NaFe2(SO3)2(OH)·H2O [P-1] by r²SCAN+U+rVV10 => occupation n_2p per O atom 4.9, oxygen 2p band centre (filled states only, valence band top at zero) -5.12 eV
IrCu3 [R-3m, rhombohedral] by DFT (r2SCAN) => occupation n_5d per Ir atom 8.0, occupied Ir 5d band centre relative to EF -3.44 eV, occupation n_3d per Cu atom 9.8, occupied Cu 3d band centre relative to EF -2.83 eV
Rb2BiSbO4 [C2, monoclinic] by DFT (r2SCAN) => occupation n_5s per Sb atom 1.4, antimony 5s band centre (filled states only, valence band top at zero) -6.37 eV, occupation n_5p per Sb atom 1.7, antimony 5p band centre (filled states only, valence band top at zero) -3.13 eV, occupation n_2p per O atom 5.1, oxygen 2p band centre (filled states only, valence band top at zero) -2.40 eV
TaNb2MoCo2 [Fmm2] by DFT (r2SCAN) => occupation n_3d per Co atom 7.8, occupied Co 3d band centre relative to EF -2.26 eV